* Sc6Ge2PS3 (C2/m): r²SCAN formation energy from the elements -1.68 eV/atom
* Sc2Rh5GaB2 (P4/mbm, No. 127): r²SCAN number of 4p electrons per gallium atom in filled states 2.3, occupied Ga 4p band center relative to the Fermi level -3.55 eV, number of 2p electrons per boron atom in filled states 2.5, occupied B 2p band center relative to the Fermi level -4.47 eV
* LaYCrN4 (P21/m): r²SCAN shifted to the HSE06 gap n_b(589 nm) 2.82, index of refraction at 589 nm approximately perpendicular to the bc-plane 2.93, n (λ = 589 nm, E at 7° to c) 2.98
* calcium cyanamide (Pnma, No. 62): r²SCAN shifted to the HSE06 gap a-axis refractive index at 589 nm 1.83, n_b(589 nm) 1.66, c-axis refractive index at 589 nm 2.13
* Hf3Ni4Ge2Si2 (Immm): r²SCAN modulus of elasticity in shear 112 GPa, E 278 GPa, Poisson's coefficient ν 0.24, D_calc 10.3 g/cm³, K 180 GPa, universal anisotropic index 0.09
* MnPt3Cu (Cmcm, No. 63): r²SCAN volume per atom 14.3 Å³ per atom
* Rb3Ni2PaO6 (C2/m): r²SCAN+U elastic tensor component C44 38.0 GPa, elastic tensor component C55 40.1 GPa, elastic tensor component C66 39.0 GPa, elastic tensor component C15 -5.9 GPa, elastic tensor component C25 2.9 GPa, elastic tensor component C35 0.3 GPa
* alumina (C2/m, No. 12): r²SCAN energy above the convex hull 53 meV per atom, crystal binding energy relative to isolated atoms 6.40 eV/atom, D_calc 3.68 g/cm³; vs observed: Al2O3 (phase not stated): cohesive energy 6.389 eV per atom (atomization enthalpy at 298 K, thermochemical cycle), density 4 g/cm³ (fibre)
* TiPd8Zn2 (Immm): r²SCAN unscreened free-carrier plasma energy ħω_p 3.80 eV, lowest bare plasma energy over all polarisations 3.33 eV, plasmonic figure of merit −ε′/ε″ at 633 nm 0.14, total solar absorptance of an opaque surface 37 %, visible transmittance T_vis at a film thickness of 10 nm 16 %, hyperbolic bandwidth 0.00 eV
* Ba2Ag2US5 (C2/m, No. 12): r²SCAN+rVV10 shifted to the HSE06 gap a-axis refractive index at 589 nm 2.46, index of refraction at 589 nm for light polarized perpendicular to the ab-plane 2.53, n_b(589 nm) 2.79
* NdGa2Al2 (I4/mmm, No. 139): r²SCAN plasma frequency ω_p 5.47 eV, rms band velocity at the Fermi level 7.38 ×10⁵ m/s, figure of merit ρ_0λ 13.1 ×10⁻¹⁶ Ω m², ω_p,min 4.91 eV, largest principal value of ω_p 6.45 eV, product of resistivity and electron mean free path along the most favourable axis 9.83 ×10⁻¹⁶ Ω m²
* RbPuMo2O8 (P-3m1, No. 164): r²SCAN effective mass of conduction electrons within the a–b plane 3.9 m_0